When a sheet of MgZnPI (+3% uniaxial strain in its plane, at right angles to a shortest lattice vector) is calculated with PBE+D3(BJ) (remark: doubtful), the electron affinity χ is 2.19 eV.

We ran PBEsol on a sheet of In2SeS (-1.2% biaxial strain in its plane) (remark: doubtful) and found that its electron affinity χ is 4.40 eV.